DFT results

formula; space group; system; functional; remark; result
ordered Ga0.875Al0.125As; F-43m; interstitial nitrogen, alloy with ordered site occupancies; HSE; "a lower state may be missing; spin-orbit coupling matters here, and is left out; this method missed its lab check"; "transition level above valence band (0/-1) 1.07 eV; transition level below conduction band (0/-1) 0.41 eV"
wurtzite AlN; P63mc; substitutional chromium on the aluminum site, spin-polarized, total moment 4 μB at charge state -1 and 5 μB at charge state -2; HISS; this method missed its lab check; "transition level above valence band (-1/-2) 5.71 eV; transition level below conduction band (-1/-2) 0.91 eV"